Calculated properties

## a-Co₇₄B₁₉C₇
r²SCAN results
remark: a learned potential made the glass
density: 8.210 g/cm³
mean coordination: 11.6
mean bond length: 2.361 Å
formation energy: 0.0976 eV/atom